Within r²SCAN+rVV10//rev-vdW-DF2, CH2C(O)CHC(CH2)O(ads) → CH2C(O)CHC(CH)O(ads) + H(ads) on Rh(111) at an O precoverage of 6.0 nm⁻² (1.01 nm² of surface per periodic cell) (remark: the same calculation in rev-vdW-DF2 missed its lab check on clean surfaces' barriers; the slab's lower magnetic state isn't used) is found to have a reaction barrier measured from the adsorbed reactant of 1.44 eV, a reverse barrier height, E_b,rev, from products at infinite separation on the surface of 0.28 eV and a ΔE_TS relative to the clean surface (gas-phase reference for both) of 0.95 eV.
Within r²SCAN+rVV10, benzotriazole adsorbed on bare α-Al2O3(0001) (coverage 0.73 per nm², intact) is found to have a shortest bond length between an N atom of the adsorbate and an Al atom of the surface of 1.97 Å, a shortest H···O hydrogen-bond distance (adsorbate N-H donor) of 1.57 Å, a maximum adsorption-induced N–H bond length change of 0.072 Å, a maximum adsorption-induced C–N bond length change of -0.013 Å and a largest change in N-N bond length on adsorption of -0.013 Å.
A C atom (bonded to 3 H and C) of intact adsorbed acetic acid on bare Si0.5Ge0.5(100) in the p(2×2) buckled-dimer reconstruction (coverage = 0.82/nm2) was studied in r²SCAN ΔSCF on r²SCAN+rVV10 geometries (remark: not checked against measurements; one random arrangement of the alloy; less sure, as electrons probably drifted into a level that the hole pulls down), where its C 1s BE shift (reference: C attached to C and 3 H in AcOH vapor) equals -0.21 eV and its ΔBE_final-state(C 1s) vs. C bonded to 3 H and C in AcOH(g) equals -1.71 eV.
Within LAK on r²SCAN geometries, an In atom (bonded to 5 O at 2.02 to 2.44 Å) in In-Ga-Zn oxide (amorphous, 2:2:1 metal atomic ratio) (non-defective cell, melt-quench realization 8) (remark: such values missed their lab check, which had only other elements; a learned potential made the glass) is found to have a ¹¹⁵In quadrupolar coupling constant C_Q of -336 MHz.